Crystal	Functional	Remark	Result
single Mn adatom on TiN(111) with 1 ML of O occupying the sites of the next N layer	r²SCAN+rVV10	this method missed its lab check on barriers; an idealized termination	hopping diffusion barrier in the easiest direction 0.399 eV
a single Ni adatom on Ir(111) under 1.5% of biaxial tension	r²SCAN+rVV10	not checked against measurements; functionals disagree on its spin	hopping diffusion barrier in the easiest direction 0.297 eV
single Bi adatom on diamond(111) with one H on each top C atom	r²SCAN+rVV10	this method missed its lab check on barriers; a barrier under about 0.01 eV isn't resolved	hopping diffusion barrier in the easiest direction 0.000 eV
a single Sb adatom on Cu(110)	r²SCAN+rVV10	this method missed its lab check on barriers	hopping diffusion barrier in the easiest direction 0.339 eV; hopping diffusion barrier in the second easiest direction 1.528 eV; barrier for exchange with a surface atom 0.549 eV
germanium adatom on rhodium (111)	r²SCAN+rVV10	this method missed its lab check on barriers; the slab's magnetism may be an artefact	hopping diffusion barrier in the easiest direction 0.230 eV
niobium adatom on molybdenum (100)	r²SCAN+rVV10	this method missed its lab check on barriers; the slab's magnetism may be an artefact	hopping diffusion barrier in the easiest direction 1.019 eV; barrier for exchange with a surface atom 1.559 eV
a single Bi adatom on Ni(100)	RPBE	the same calculation in r2SCAN+rVV10 missed its lab check on barriers	hopping diffusion barrier in the easiest direction 0.579 eV
one adsorbed Ni atom on a (110)-oriented W substrate compressed by 3% along both in-plane directions	r²SCAN+rVV10	not checked against measurements	hopping diffusion barrier in the easiest direction 0.516 eV
one Au atom adsorbed on Si(111) with each topmost Si atom capped by a single Cl	rev-vdW-DF2	the same calculation in r2SCAN+rVV10 missed its lab check on barriers; the adatom is metastable, as it's lower once it enters or rearranges the surface	hopping diffusion barrier in the easiest direction 0.238 eV
one adsorbed Co atom on a (111)-oriented Au substrate compressed by 1.5% along both in-plane directions	RPBE	not checked against measurements	hopping diffusion barrier in the easiest direction 0.070 eV
a single Ta adatom on monolayer WS2	r²SCAN+rVV10	this method missed its lab check on barriers; the adatom is metastable, as it's lower once it enters or rearranges the surface	hopping diffusion barrier in the easiest direction 0.700 eV
a single Sn adatom on bare MgO(100)	rev-vdW-DF2	the same calculation in r2SCAN+rVV10 missed its lab check on barriers; assumes that the spin changes freely along the path	hopping diffusion barrier in the easiest direction 0.579 eV